## LaPtSbO6 (P312)
GW (G0W0 from r2SCAN) results
calculated smallest valence-to-conduction band separation at the same k-point: 4.67 eV
quasiparticle renormalization factor Z at the VBM: 0.77
Z factor at the conduction band edge: 0.79
calculated SOC-corrected band gap: 4.42 eV
calculated direct gap Eg,dir with spin-orbit coupling included: 4.45 eV

## BaSr3N2H2 (Cm)
r2SCAN shifted to the HSE06 gap results
calculated E_onset − Eg: 0.11 eV
direct absorption onset at α = 10 μm⁻¹: 3.05 eV
coefficient of direct absorption for 589 nm light: 0.00 per μm
theoretical maximum power conversion efficiency of a 0.5 μm thick solar cell from direct absorption: 10.2 %

## RhRuSrAs₂ (#119)
DFT-r2SCAN results
incompressibility: 88 GPa

## Al₂ZnTi (#123)
DFT-r2SCAN results
bare conduction-electron plasma energy Ep: 5.13 eV
lowest unscreened intraband plasma energy over electric-field directions: 5.00 eV
position of the lowest plasmon resonance: 16.08 eV
absorptance averaged over the solar spectrum in the opaque limit: 47 %
VLT (10 nm film): 19 %
width of the energy range where the principal components of Re ε differ in sign: 0.00 eV

## Pb₂Cs₂ICl₅ (#38)
DFT-HSE06 results
calculated smallest valence-to-conduction band separation at the same k-point: 2.75 eV
calculated SOC-corrected band gap: 1.58 eV
calculated direct gap Eg,dir with spin-orbit coupling included: 1.58 eV

## C₈H₂ClIN₂S₂Se₂ (#7)
r2SCAN with spin–orbit coupling results
valence-band spin splitting: 0.00 meV
conduction-band spin splitting: 1 meV

## HoNd₂Cs₃O₆ (#12)
r2SCAN shifted to the HSE06 gap results
remark: 4f levels left out
direct absorption onset at α = 1 μm⁻¹: 4.06 eV
calculated E_onset − Eg: 0.11 eV
direct absorption onset at α = 10 μm⁻¹: 5.56 eV
coefficient of direct absorption for 589 nm light: 0.00 per μm
theoretical maximum power conversion efficiency of a 0.5 μm thick solar cell from direct absorption: 0.0 %

## Ta₄GdO₁₂ (#6)
DFT-r2SCAN results
absolute local spin moment on Gd including SOC: 6.84 μB
net spin magnetic moment including spin–orbit interaction: 7.97 μB per formula unit

## FeScGe (#129)
DFT-r2SCAN results
resistivity × MFP, worst axis: 188 ×10⁻¹⁶ Ω m²

## YbPSe₄ (#2)
r2SCAN+rVV10 results
Yb 5d contribution to N(EF) in states per eV per Yb atom: 0.057
Yb 4f contribution to N(EF) in states per eV per Yb atom: 1.96
P 3p contribution to N(EF) in states per eV per P atom: 0.009
Se 4p contribution to N(EF) in states per eV per Se atom: 0.22

## Sn₂InCuBa (#44)
DFT-r2SCAN results
density of states at the Fermi level with spin-orbit coupling: 0.29 per eV per atom

## CoTi₅ (#194)
DFT-r2SCAN results
imaginary part of the interband dielectric function at 3 eV: 18
imaginary part of the interband dielectric function at 5 eV: 7.5

## Na3Tl3PbCl8 (R-3m)
DFT-HSE06 results
calculated VBM–CBM gap: 3.81 eV

## Sr2Pt3SnGe4 (P-4m2)
DFT-r2SCAN results
bare conduction-electron plasma energy Ep: 4.34 eV
lowest unscreened intraband plasma energy over electric-field directions: 2.66 eV
position of the lowest plasmon resonance: 13.68 eV
LSPR quality factor −ε′/ε″ (λ = 633 nm): 0.17
absorptance averaged over the solar spectrum in the opaque limit: 41 %
VLT (10 nm film): 30 %

## SnAg₃Sc₄ (#123)
DFT-r2SCAN results
incompressibility: 86 GPa

## CrIrBe4 (F-43m)
DFT-r2SCAN results
real relative permittivity (n² − k²) at 633 nm: 12
ε″(633 nm): 16

## BiIn₆Mg (#12)
DFT-r2SCAN results
incompressibility: 37 GPa

## RbSrRhF6 (Imma)
DFT-HSE06 results
calculated smallest valence-to-conduction band separation at the same k-point: 3.36 eV
calculated SOC-corrected band gap: 3.32 eV

## Y₄CaS₇ (#8)
DFT-r2SCAN results
average Bader volume of Ca: 13.0 Å3
average Bader volume of Y: 14.6 Å3
average Bader volume of S: 29.5 Å3

## PtCoLa₂C (#123)
DFT-r2SCAN results
C_abs/V of a small sphere in water (400–700 nm): 18 μm²/μm³
C_abs/V of a small sphere in water (700–1350 nm): 6.4 μm²/μm³

## Al₅Pt₂Sr (#71)
DFT-r2SCAN results
incompressibility: 88 GPa

## Ba₂C₂At (#15)
r2SCAN+rVV10 results
L*: 38
CIELAB a*: 11
CIELAB b*: 6
colour coordinate C* (CIELAB): 12

## NbCsSBr₄ (#5)
r2SCAN+rVV10 results
second-order elastic constant C11: 24.5 GPa
second-order elastic constant C12: 8.6 GPa
second-order elastic constant C13: 7.0 GPa
second-order elastic constant C22: 17.0 GPa
second-order elastic constant C23: 11.7 GPa
second-order elastic constant C33: 29.7 GPa

## IrTi₆As₂ (#189)
DFT-r2SCAN results
3d orbital population per Ti atom (occupied states): 3.0
titanium 3d band centre (filled states only, Fermi level at zero): -1.70 eV
5d orbital population per Ir atom (occupied states): 7.9
iridium 5d band centre (filled states only, Fermi level at zero): -3.71 eV
4s orbital population per As atom (occupied states): 1.6
arsenic 4s band centre (filled states only, Fermi level at zero): -11.96 eV